thortveitite-type Ca2As2O7 | r²SCAN shifted to the HSE06 gap | long-wavelength refractive index 1.68 | optical dielectric constant 2.83 | index of refraction n for 589 nm light 1.70 | birefringence in the long-wavelength limit 0.017 | optical birefringence at 589 nm 0.016 | V_d 54